Simulation summary

According to r2SCAN+rVV10, an MFM capacitor at 0 V (ferroelectric: tetragonal P4mm PbZr0.5Ti0.5O3 (001), both electrodes: Ir (001)) (16 cation planes thick, ending in (Zr,Ti)O2 below and PbO above, ordered alloy, fcc Ir strained to fit the film, abrupt single-domain model, at the bottom electrode) (remark: this method missed its lab check; a band edge is near the Fermi level in r2SCAN+rVV10, so carriers may spill into the film; includes any change in the interface's bonding) has a change in electron Schottky barrier height on polarization reversal (P away from minus toward the electrode) of 0.98 eV and an effective charge-screening length l_eff of 0.054 Å.
According to PBEsol on r2SCAN+rVV10 geometries, a polar orthorhombic Hf0.5Zr0.5O2(111) thin film (space group Pca2_1) with rhodium (111) top and bottom electrodes shorted together (6 cation planes thick, ordered alloy, fcc Rh strained to fit the film, abrupt single-domain model, polarization counted from cubic fluorite, with 1/2 O added for each outermost cation at its top interface, at the bottom electrode) (remark: the same calculation in r2SCAN+rVV10 missed its lab check; includes any change in the interface's bonding) has a change in electron Schottky barrier height on polarization reversal (P away from minus toward the electrode) of -0.03 eV.
At the PBEsol on r2SCAN+rVV10 geometries level, a short-circuited capacitor of orthorhombic Pca2_1 Hf0.5Zr0.5O2(001) with NbN(001) electrodes (abrupt monodomain MFM stack, ordered alloy of 8 cation layers, rs-NbN strained to the ferroelectric's lattice, P with respect to cubic fluorite) (remark: the same calculation in r2SCAN+rVV10 missed its lab check; the electrode is strained by up to 6.6%; includes any change in the interface's bonding) shows a change in electron Schottky barrier height on polarization reversal (P away from minus toward the electrode) of 1.10 eV.
According to RPBE on r2SCAN+rVV10 geometries, a shorted capacitor of polar (Pca21) HfO2 (001) between W(110) electrodes (8 cation planes thick, bcc W strained to fit the film, abrupt single-domain model, polarization counted from cubic fluorite, with 1/2 O added and 1/2 H added for each outermost cation at its top interface, at the bottom electrode) (remark: the same calculation in r2SCAN+rVV10 missed its lab check; includes any change in the interface's bonding) has a change in electron Schottky barrier height on polarization reversal (P away from minus toward the electrode) of -0.52 eV.
At the PBEsol with a finer k-mesh on r2SCAN+rVV10 geometries level, a wurtzite Al0.67Sc0.33N(0001) capacitor with short-circuited Mo(110) electrodes (8 cation planes thick, ordered alloy with zigzag chains of the rarer cation, bcc Mo strained to fit the film, abrupt single-domain model, with Pt in place of the metal of the electrode's first plane at its top interface, at the top electrode) (remark: the same calculation in r2SCAN+rVV10 missed its lab check; an electrode reconstructed; includes any change in the interface's bonding) shows a change in electron Schottky barrier height on polarization reversal (P away from minus toward the electrode) of 0.16 eV.
According to r2SCAN+rVV10, (001)-oriented polar orthorhombic Hf0.5Zr0.5O2 (space group Pca2_1) between short-circuited boron-terminated ZrB2(0001) electrodes (t_FE = 8 cation layers, ordered alloy, ZrB2 (AlB2 type) strained to match the FE, single domain, abrupt electrode/FE interfaces, P = 0 for cubic fluorite) (remark: this method missed its lab check; includes any change in the interface's bonding) has a change in electron Schottky barrier height on polarization reversal (P away from minus toward the electrode) of -0.80 eV and an effective charge-screening length l_eff of -0.054 Å.
At the PBEsol with a finer k-mesh on r2SCAN+rVV10 geometries level, a shorted capacitor of polar (Pca21) Hf0.5Zr0.5O2 (001) between O-ended RuO2(100) electrodes (10 cation planes thick, ordered alloy, rutile RuO2 strained to fit the film, abrupt single-domain model, polarization counted from cubic fluorite) (remark: the same calculation in r2SCAN+rVV10 missed its lab check; sensitive to spin; includes any change in the interface's bonding) shows a change in electron Schottky barrier height on polarization reversal (P away from minus toward the electrode) of 1.47 eV.
According to TASK on r2SCAN+rVV10 geometries, a polar orthorhombic Hf0.5Zr0.5O2(111) thin film (space group Pca2_1) with platinum (111) top and bottom electrodes shorted together (6 cation planes thick, ordered alloy, fcc Pt strained to fit the film, abrupt single-domain model, polarization counted from cubic fluorite, with 1/2 O added and 1/2 H added for each outermost cation at its top interface, at the top electrode) (remark: the same calculation in r2SCAN+rVV10 missed its lab check; an electrode reconstructed; includes any change in the interface's bonding) has a change in electron Schottky barrier height on polarization reversal (P away from minus toward the electrode) of 0.22 eV.
At the spin-polarized r2SCAN+rVV10 on geometries relaxed without spin level, a short-circuited ZrB2(0001)/Al0.75Y0.25N(0001)/ZrB2(0001) capacitor with a wurtzite film and Zr-terminated electrodes (8 cation layers thick, ordered alloy with zigzag minority-cation chains, AlB2-type ZrB2 strained to match the film, abrupt interfaces, single domain) (remark: the same calculation in r2SCAN+rVV10 missed its lab check; the electrode is strained by up to 5.6%; carriers spilled into the film in r2SCAN+rVV10, so barriers and fields reflect a pinned band edge, not the interface; includes any change in the interface's bonding) shows a change in electron Schottky barrier height on polarization reversal (P away from minus toward the electrode) of -2.23 eV.
At the RPBE on r2SCAN+rVV10 geometries level, a ferroelectric o-phase (Pca21) Hf0.5Zr0.5O2 (001) layer between two grounded W (110) contacts (8 cation planes thick, ordered alloy, bcc W strained to fit the film, abrupt single-domain model, polarization counted from cubic fluorite, with Mo in place of all the outermost cations and 1 O added for each outermost cation at its top interface, at the bottom electrode) (remark: the same calculation in r2SCAN+rVV10 missed its lab check; sensitive to spin; includes any change in the interface's bonding) shows a change in electron Schottky barrier height on polarization reversal (P away from minus toward the electrode) of -0.45 eV.